r²SCAN on r²SCAN+rVV10 geometries predicts that a Zr atom (bonded to 4 N, and to N of the surface) of intact adsorbed Zr(NEtMe)4 on clean c-TaN(100) with a distorted structure (coverage 0.65 per nm²) (remark: the thin slab distorts; the surface is metastable, as it has a lower form) has a Bader charge on Zr in the ground state of 2.27 e, a Bader charge on core-ionised Zr, counting the hole's positive charge of 1.93 e and a Bader electrons gained by the adsorbate upon core-hole creation (overestimates the charge transfer) of 1.15.
r²SCAN predicts that a Ga dopant on an Al site complexed with a Zr dopant on an Al site in wurtzite AlN [P6₃mc] (charge +1, atom: Zr with 5 N at 2.04 to 2.90 Å, part of the defect) has a ground-state Bader charge of Zr of 2.28 e.
r²SCAN predicts that Zr on La's site next to a vacancy of O in hexagonal La2O3 [P-3m1] (charge +3, on the O site with 4 La at 2.37 to 2.45 Å, atom: Zr with 6 O at 2.14 to 2.18 Å, part of the defect) has a ground-state Bader charge of Zr of 2.60 e.
r²SCAN gives a Zr dopant on a Si site in tetragonal WSi₂ [I4/mmm] a Bader charge on Zr of 1.42 e, a local magnetic moment on Zr of 0 μ_B, a V_rel of 12.5 Å3, a shortest Zr-Si interatomic distance of 2.67 Å and a shortest Zr-W interatomic distance of 2.68 Å.
r²SCAN predicts that an Ag dopant on a Zr site in monoclinic ZrO₂ (charge -3) has an average Bader charge of 3 Zr atoms 3.5 Å from the defect center of 2.65 e, a Bader partial charge q on one oxygen atom lying 3.6 Å from the defect center of -1.30 e and a Bader partial charge q on one zirconium atom lying 3.9 Å from the defect center of 2.61 e.
r²SCAN gives Zr diffusing interstitially in cubic WN [Pm3̄m] a Bader charge on Zr at the saddle point of 1.85 e, a magnetic moment of Zr at the transition state of 0.02 μ_B, a transition-state relaxation volume of 17.1 Å3 and a minimum Zr-N distance at the transition state of 2.15 Å.
r²SCAN gives a Si dopant on a Hf site complexed with a W dopant on a Hf site in HfZrO₄ [Pc] (polar orthorhombic phase, Hf and Zr in alternate (001) planes, charge +2) a Bader partial charge q on one zirconium atom lying 4.4 Å from the defect center of 2.67 e.
r²SCAN predicts that a P dopant on a Si site complexed with the H interstitial in zircon-type ZrSiO₄ (charge 0) has a Bader partial charge q on one zirconium atom lying 3.2 Å from the defect center of 2.74 e, a Bader partial charge q on one zirconium atom lying 3.5 Å from the defect center of 2.74 e, an average Bader charge of 2 O atoms 3.7 Å from the defect center of -1.48 e, a Bader partial charge q on one oxygen atom lying 3.8 Å from the defect center of -1.48 e, a Bader partial charge q on one oxygen atom lying 4.0 Å from the defect center of -1.48 e and a Bader partial charge q on one zirconium atom lying 4.5 Å from the defect center of 2.75 e.
r²SCAN predicts that a Zr dopant on an Y site complexed with a Zr dopant on an Y site in cubic Y₂O₃ (charge 0, on the Y site with 6 O at 2.25 to 2.33 Å, atom: Zr with 6 O at 2.11 to 2.43 Å, part of the defect) has a ground-state Bader charge of Zr of 2.25 e.